r2SCAN run on monoclinic SrCu(SO3)2 in C2/c finished: calculated density = 3.83 g/cm^3, signed distance to the hull of all other phases (positive above) = 191 meV per atom, E_coh = 4.52 eV/atom
r2SCAN run on trigonal LaGaTeO6 in P-31c finished: calculated energy gap = 4.17 eV
r2SCAN run on monoclinic Mn3Co2Ge5 in P21/m finished: average volume per atom = 16.0 Å³/atom
r²SCAN+rVV10 run on tetragonal Ga2SiTe5 in P43 finished: formation energy = -0.26 eV/atom
r²SCAN+rVV10 run on rhombohedral ordered KCrTe1.75Se0.25 in R3m finished: calculated density = 4.90 g/cm^3, signed distance to the hull of all other phases (positive above) = 13 meV per atom, E_coh = 3.27 eV/atom
r²SCAN+U run on tetragonal NiW2O6 in P42/mnm finished: average volume per atom = 11.1 Å³/atom
r2SCAN run on orthorhombic Al2Ge3N4 in Cmc21 finished: calculated density = 4.57 g/cm^3, signed distance to the hull of all other phases (positive above) = 111 meV per atom, E_coh = 4.90 eV/atom
r²SCAN+rVV10 run on monoclinic Ca2RuO5 in P21/c finished: average volume per atom = 14.1 Å³/atom
r²SCAN+U run on Mn3Fe9O16 in Pm finished: largest atomic magnetic moment = 3.98 μB, μ_0M_s = 0.72 T, energy of the lowest non-ferromagnetic order relative to the ferromagnetic state = -179 meV per magnetic atom
r2SCAN run on monoclinic YGaMoO6 in P21/c finished: calculated density = 5.20 g/cm^3, signed distance to the hull of all other phases (positive above) = 19 meV per atom, E_coh = 5.95 eV/atom
r2SCAN run on TlVF3 in P63mc finished: formation energy = -2.56 eV/atom
a learned potential, on a structure that the potential relaxed and DFT didn't run on hexagonal TaFeB in P-62m finished: volume of the MLFF-optimized structure without DFT optimization = 10.86 Å³/atom, formation energy from a machine-learning potential on its own relaxed structure without DFT relaxation = -0.572 eV/atom, MLIP energy above competing phases (MLIP-relaxed structure, no DFT relaxation) = 7 meV per atom
r2SCAN run on Sc3GaO4 in P-1 finished: formation energy = -3.21 eV/atom
r2SCAN run on Sr2LaO3 in Pnma finished: calculated density = 4.87 g/cm^3, signed distance to the hull of all other phases (positive above) = 89 meV per atom, E_coh = 5.61 eV/atom, total DOS at the Fermi energy = 0.12 per eV per atom
r2SCAN run on orthorhombic VWSn2 in Pmma (remark: the magnetic order is undecided) finished: magnetic moment per atom = 0.00 μ_B/atom
DD-r²SCANH with spin-orbit coupling run on monoclinic sodium niobate in C2/c finished: calculated energy gap = 7.17 eV [expt.: NaNbO3 (Pbcm): band gap 3.4 eV (approximate typical value)]